When Hf₂Ba₃S₇ (No. 65) is calculated with r2SCAN+rVV10 shifted to the HSE06 gap, the long-wavelength index of refraction is 2.62, the high-frequency dielectric constant is 6.86, the n(589 nm) is 2.94, the double refraction at long wavelengths is 0.069, the refractive-index anisotropy at 589 nm is 0.093 and the E_onset (direct absorption, α = 1/μm) is 2.30 eV.
When UNaBr₆ (No. 5) is calculated with r2SCAN+U shifted to the HSE06 gap, the long-wavelength index of refraction is 1.89, the high-frequency dielectric constant is 3.58, the n(589 nm) is 2.00, the double refraction at long wavelengths is 0.009, the refractive-index anisotropy at 589 nm is 0.012 and the Abbe number Vd is 8.3.
We ran r2SCAN shifted to the HSE06 gap on CaMnGe (P4/nmm) and found that its long-wavelength index of refraction is 3.96, its high-frequency dielectric constant is 15.6, its n(589 nm) is 4.18, its double refraction at long wavelengths is 0.273, its refractive-index anisotropy at 589 nm is 0.072 and its E_onset (direct absorption, α = 1/μm) is 0.65 eV.
When Cs₂GeW₃O₁₂ (No. 5) is calculated with r2SCAN shifted to the HSE06 gap, the long-wavelength index of refraction is 2.08, the high-frequency dielectric constant is 4.33, the n(589 nm) is 2.15, the double refraction at long wavelengths is 0.079, the refractive-index anisotropy at 589 nm is 0.088 and the Abbe number Vd is 23.
When InBiCa₂O₆ (No. 14) is calculated with r2SCAN shifted to the HSE06 gap, the long-wavelength index of refraction is 2.11, the high-frequency dielectric constant is 4.45, the n(589 nm) is 2.23, the double refraction at long wavelengths is 0.011, the refractive-index anisotropy at 589 nm is 0.012 and the E_onset (direct absorption, α = 1/μm) is 2.80 eV.
We ran r2SCAN shifted to the HSE06 gap on Sr₅Ba₂B₄S₁₃ (No. 15) and found that its long-wavelength index of refraction is 2.14, its high-frequency dielectric constant is 4.57, its n(589 nm) is 2.22, its double refraction at long wavelengths is 0.060, its refractive-index anisotropy at 589 nm is 0.065 and its Abbe number Vd is 18.
We ran r2SCAN+rVV10 shifted to the HSE06 gap on Sr2LaPaP4 (P2/m) and found that its long-wavelength index of refraction is 3.36, its high-frequency dielectric constant is 11.3, its n(589 nm) is 3.55, its double refraction at long wavelengths is 0.276, its refractive-index anisotropy at 589 nm is 0.764 and its E_onset (direct absorption, α = 1/μm) is 1.00 eV.
We ran r2SCAN shifted to the HSE06 gap on PuAcBa₂O₆ (No. 14) and found that its long-wavelength index of refraction is 1.99, its high-frequency dielectric constant is 3.96, its n(589 nm) is 2.03, its double refraction at long wavelengths is 0.018, its refractive-index anisotropy at 589 nm is 0.019 and its Abbe number Vd is 33.
When Bi₂Ag₂K₃Rb (No. 6) is calculated with r2SCAN+rVV10 shifted to the HSE06 gap, the long-wavelength index of refraction is 2.84, the high-frequency dielectric constant is 8.04, the n(589 nm) is 4.32, the double refraction at long wavelengths is 0.604, the refractive-index anisotropy at 589 nm is 1.540 and the E_onset (direct absorption, α = 1/μm) is 1.82 eV.
We ran r2SCAN shifted to the HSE06 gap on Th₂AcLiN₄ (No. 63) and found that its long-wavelength index of refraction is 2.62, its high-frequency dielectric constant is 6.87, its n(589 nm) is 2.87, its double refraction at long wavelengths is 0.144, its refractive-index anisotropy at 589 nm is 0.357 and its E_onset (direct absorption, α = 1/μm) is 2.13 eV.
We ran r2SCAN shifted to the HSE06 gap on NaP₇ (No. 142) and found that its long-wavelength index of refraction is 2.69, its high-frequency dielectric constant is 7.22, its n(589 nm) is 2.98, its double refraction at long wavelengths is 0.308, its refractive-index anisotropy at 589 nm is 0.473 and its E_onset (direct absorption, α = 1/μm) is 2.58 eV.
We ran r2SCAN+rVV10 shifted to the HSE06 gap on RuCaNa₂Cl₈ (No. 10) and found that its long-wavelength index of refraction is 1.92, its high-frequency dielectric constant is 3.68, its n(589 nm) is 2.29, its double refraction at long wavelengths is 0.102, its refractive-index anisotropy at 589 nm is 0.808 and its E_onset (direct absorption, α = 1/μm) is 2.05 eV.
We ran r2SCAN+rVV10 shifted to the HSE06 gap on Re₆Rb₄S₁₃ (No. 15) and found that its long-wavelength index of refraction is 2.64, its high-frequency dielectric constant is 6.96, its n(589 nm) is 2.92, its double refraction at long wavelengths is 0.107, its refractive-index anisotropy at 589 nm is 0.175 and its E_onset (direct absorption, α = 1/μm) is 2.38 eV.
We ran r2SCAN shifted to the HSE06 gap on Th₂PON (No. 156) and found that its long-wavelength index of refraction is 2.84, its high-frequency dielectric constant is 8.04, its n(589 nm) is 3.17, its double refraction at long wavelengths is 0.053, its refractive-index anisotropy at 589 nm is 0.025 and its E_onset (direct absorption, α = 1/μm) is 2.41 eV.
When NpHg₂O₄ (No. 2) is calculated with r2SCAN+rVV10 shifted to the HSE06 gap, the long-wavelength index of refraction is 2.54, the high-frequency dielectric constant is 6.47, the n(589 nm) is 2.96, the double refraction at long wavelengths is 0.605, the refractive-index anisotropy at 589 nm is 0.750 and the E_onset (direct absorption, α = 1/μm) is 2.11 eV.
We ran r2SCAN+rVV10 shifted to the HSE06 gap on MgK₂GeTe₄ (No. 121) and found that its long-wavelength index of refraction is 2.55, its high-frequency dielectric constant is 6.52, its n(589 nm) is 2.94, its double refraction at long wavelengths is 0.222, its refractive-index anisotropy at 589 nm is 0.316 and its E_onset (direct absorption, α = 1/μm) is 2.18 eV.
We ran r2SCAN+rVV10 shifted to the HSE06 gap on C16H16N2O4Se (C2/c) and found that its long-wavelength index of refraction is 1.85, its high-frequency dielectric constant is 3.40, its n(589 nm) is 1.93, its double refraction at long wavelengths is 0.555, its refractive-index anisotropy at 589 nm is 0.703 and its Abbe number Vd is 10.
We ran r2SCAN+rVV10 shifted to the HSE06 gap on C₇H₆S₄ (No. 14) and found that its long-wavelength index of refraction is 2.08, its high-frequency dielectric constant is 4.34, its n(589 nm) is 2.27, its double refraction at long wavelengths is 0.709, its refractive-index anisotropy at 589 nm is 1.001 and its E_onset (direct absorption, α = 1/μm) is 2.65 eV.
We ran r2SCAN+rVV10 shifted to the HSE06 gap on AuScSnTe3 (P21/m) and found that its long-wavelength index of refraction is 4.18, its high-frequency dielectric constant is 17.4, its n(589 nm) is 5.38, its double refraction at long wavelengths is 0.480, its refractive-index anisotropy at 589 nm is 0.928 and its E_onset (direct absorption, α = 1/μm) is 0.87 eV.
We ran r2SCAN+rVV10 shifted to the HSE06 gap on C₄H₁₄MnN₈O₆ (No. 2) and found that its long-wavelength index of refraction is 1.73, its high-frequency dielectric constant is 2.98, its n(589 nm) is 1.87, its double refraction at long wavelengths is 0.541, its refractive-index anisotropy at 589 nm is 0.766 and its E_onset (direct absorption, α = 1/μm) is 2.18 eV.
When FeOF (No. 4) is calculated with r2SCAN+U shifted to the HSE06 gap, the long-wavelength index of refraction is 2.00, the high-frequency dielectric constant is 4.00, the n(589 nm) is 2.09, the double refraction at long wavelengths is 0.086, the refractive-index anisotropy at 589 nm is 0.093 and the Abbe number Vd is 14.
We ran r2SCAN+rVV10 shifted to the HSE06 gap on ScSrNaCl₆ (No. 163) and found that its long-wavelength index of refraction is 1.70, its high-frequency dielectric constant is 2.90, its n(589 nm) is 1.73, its double refraction at long wavelengths is 0.019, its refractive-index anisotropy at 589 nm is 0.019 and its Abbe number Vd is 37.
We ran r2SCAN+rVV10 shifted to the HSE06 gap on HgLi₄Sb₂ (No. 166) and found that its long-wavelength index of refraction is 2.80, its high-frequency dielectric constant is 7.83, its n(589 nm) is 3.55, its double refraction at long wavelengths is 1.159, its refractive-index anisotropy at 589 nm is 2.380 and its E_onset (direct absorption, α = 1/μm) is 1.94 eV.
We ran r2SCAN+U shifted to the HSE06 gap on MnCa₄F₁₀ (No. 166) and found that its long-wavelength index of refraction is 1.48, its high-frequency dielectric constant is 2.20, its n(589 nm) is 1.49, its double refraction at long wavelengths is 0.000, its refractive-index anisotropy at 589 nm is 0.001 and its Abbe number Vd is 94.
When CdMnCr4S8 (F-43m) is calculated with r2SCAN shifted to the HSE06 gap, the long-wavelength index of refraction is 2.75, the high-frequency dielectric constant is 7.55, the n(589 nm) is 3.08, the E_onset (direct absorption, α = 1/μm) is 2.40 eV, the calculated E_onset − Eg is 0.43 eV and the E_onset (direct absorption, α = 10/μm) is 2.69 eV.
When C6H8Br2O2S (P-1) is calculated with r2SCAN+rVV10 shifted to the HSE06 gap, the long-wavelength index of refraction is 1.76, the high-frequency dielectric constant is 3.09, the n(589 nm) is 1.80, the double refraction at long wavelengths is 0.206, the refractive-index anisotropy at 589 nm is 0.248 and the Abbe number Vd is 26.
When MnCa₅Br₁₂ (No. 12) is calculated with r2SCAN+U+rVV10 shifted to the HSE06 gap, the long-wavelength index of refraction is 1.80, the high-frequency dielectric constant is 3.23, the n(589 nm) is 1.83, the double refraction at long wavelengths is 0.032, the refractive-index anisotropy at 589 nm is 0.035 and the Abbe number Vd is 34.
When Cr₃AmB₄O₁₂ (No. 5) is calculated with r2SCAN+U shifted to the HSE06 gap, the long-wavelength index of refraction is 1.88, the high-frequency dielectric constant is 3.52, the n(589 nm) is 1.91, the double refraction at long wavelengths is 0.081, the refractive-index anisotropy at 589 nm is 0.088 and the Abbe number Vd is 38.
When ErDy₂Tl₃Te₆ (No. 12) is calculated with r2SCAN+rVV10 shifted to the HSE06 gap, the long-wavelength index of refraction is 3.01, the high-frequency dielectric constant is 9.06, the n(589 nm) is 3.50, the double refraction at long wavelengths is 0.077, the refractive-index anisotropy at 589 nm is 0.077 and the E_onset (direct absorption, α = 1/μm) is 2.37 eV.
When Ni₆OF₁₁ (No. 38) is calculated with r2SCAN+U shifted to the HSE06 gap, the long-wavelength index of refraction is 1.61, the high-frequency dielectric constant is 2.60, the n(589 nm) is 1.65, the double refraction at long wavelengths is 0.089, the refractive-index anisotropy at 589 nm is 0.122 and the E_onset (direct absorption, α = 1/μm) is 3.29 eV.
When ZrK₂As₂ (No. 72) is calculated with r2SCAN+rVV10 shifted to the HSE06 gap, the long-wavelength index of refraction is 2.58, the high-frequency dielectric constant is 6.67, the n(589 nm) is 2.33, the double refraction at long wavelengths is 0.771, the refractive-index anisotropy at 589 nm is 0.685 and the E_onset (direct absorption, α = 1/μm) is 1.47 eV.
When C₃H₅N₂O₄PZn (No. 14) is calculated with r2SCAN+rVV10 shifted to the HSE06 gap, the long-wavelength index of refraction is 1.63, the high-frequency dielectric constant is 2.67, the n(589 nm) is 1.65, the double refraction at long wavelengths is 0.104, the refractive-index anisotropy at 589 nm is 0.112 and the Abbe number Vd is 47.